DFT results

La4GeAsTe2 (P2/m)
functional: DFT-PBEsol
minimum optical phonon frequency ω<sub>min</sub> at the Γ point (imaginary modes negative): 65.11 1/cm

Ni<sub>5</sub>Pd<sub>4</sub>PtFe<sub>2</sub> (Pm, No. 6), biaxially strained by +1.5% in the (001) plane
functional: MACE-MPA-0 (machine-learned potential)
V/N: 13.4 A^3/atom